r2SCAN meta-GGA gives ordered Sr0.5Ca0.5Ni5 [Pmmm, No. 47] a Sr 4d projected DOS at the Fermi level (states/eV per Sr atom) of 0.22, a Ca 3d projected DOS at the Fermi level (states/eV per Ca atom) of 0.16 and a Ni 3d projected DOS at the Fermi level (states/eV per Ni atom) of 0.90.
r2SCAN meta-GGA predicts that U3Cu4Ge4 [Immm] has a U 6d projected DOS at the Fermi level (states/eV per U atom) of 0.20, a U 5f projected DOS at the Fermi level (states/eV per U atom) of 1.18, a Cu 3d projected DOS at the Fermi level (states/eV per Cu atom) of 0.056, a Ge 4s projected DOS at the Fermi level (states/eV per Ge atom) of 0.006 and a Ge 4p projected DOS at the Fermi level (states/eV per Ge atom) of 0.11.
r2SCAN meta-GGA predicts that Zr4AuZn3 [Pmm2, No. 25] has a Zr 4d projected DOS at the Fermi level (states/eV per Zr atom) of 1.26, an Au 5d projected DOS at the Fermi level (states/eV per Au atom) of 0.14 and a Zn 3d projected DOS at the Fermi level (states/eV per Zn atom) of 0.023.
r2SCAN meta-GGA gives Ca3AgGa3Ge2 [P-62m, No. 189] a Ca 3d projected DOS at the Fermi level (states/eV per Ca atom) of 0.14, an Ag 4d projected DOS at the Fermi level (states/eV per Ag atom) of 0.043, a Ga 4s projected DOS at the Fermi level (states/eV per Ga atom) of 0.065, a Ga 4p projected DOS at the Fermi level (states/eV per Ga atom) of 0.17, a Ge 4s projected DOS at the Fermi level (states/eV per Ge atom) of 0.025 and a Ge 4p projected DOS at the Fermi level (states/eV per Ge atom) of 0.18.